Simulation summary

At the r²SCAN (VASP) level, As_B at the (111) CTB in boron monophosphide (BP) (F-43m) (rotational twin, defect charge q = 0) shows a ΔV<sub>rel</sub> at a site remote from the fault plane of 13.6 Å³.
At the HSE06 level, a pair made of Ga at a substitutional site and As at a substitutional site in germanium-I (most favourable atomic arrangement for each defect charge) shows a relaxation volume ΔV<sub>rel</sub> of the 0 charge state of 1.5 Å³, a rate of change of formation energy with (001) in-plane biaxial tensile strain at charge 0 of -9 meV/%, a dE_f/dε for uniaxial stress ∥ [110] (ε > 0 in tension, q = 0, min. over orientations) of -5 meV/% and a strain derivative of the defect formation energy for uniaxial stress along [110] (tensile strain positive), charge state 0, maximum over defect orientations of -4 meV/%.